Simulation summary

amorphous InGaZnO4, O atom (bonded to 1 In and 2 Ga; 4.00 Å from the defect) at an O vacancy holding two H (charge 0; as two H on metals; the missing O was bonded to 2 In and 1 Zn; nearest metals In at 2.0 Å, In at 2.4 Å, Zn at 3.2 Å, Ga at 3.3 Å and Ga at 3.6 Å) / HSE06 on r2SCAN geometries (remark: such values missed their lab check; a learned potential made the glass) / ¹⁷O NMR quadrupolar coupling parameter C_Q 5.45 MHz